Simulation summary

r²SCAN+rVV10 predicts that the (111) surface of Sc5Cu4Ag (space group P4/mmm) has a work function of 3.56 eV.

r2SCAN meta-GGA gives the (231) surface of TmAu4 (space group I4/m) a work function of 4.52 eV.

r2SCAN meta-GGA predicts that the (101) surface of HfTiN2 (space group C2/m) has a work function of 2.39 eV.

r2SCAN meta-GGA predicts that FeRu(001) surface (space group No. 221) has a work function of 4.17 eV.

r²SCAN+rVV10 gives La3CuSi2(001) surface (space group No. 62) a work function of 3.21 eV.

r2SCAN meta-GGA gives the (10-12) surface of CaAcIn (space group P63/mmc) a work function of 3.15 eV.

r2SCAN meta-GGA gives ScNi2Ge3(114) surface (space group No. 139) (treated as non-magnetic) a work function of 4.36 eV.

r2SCAN meta-GGA predicts that the (001) surface of Pt6Si5 (space group P21/m) has a work function of 5.11 eV.

r2SCAN meta-GGA predicts that Ti2Sn3(111) surface (space group No. 64) has a work function of 4.48 eV.

r2SCAN meta-GGA gives Rb3Au7(111) surface (space group No. 65) a work function of 3.12 eV.

r2SCAN meta-GGA predicts that ZrNb2Fe9(11-26) surface (space group No. 166) has a work function of 4.20 eV.

r²SCAN+rVV10 gives LuIrBr(0001) surface (space group No. 164) a work function of 4.61 eV.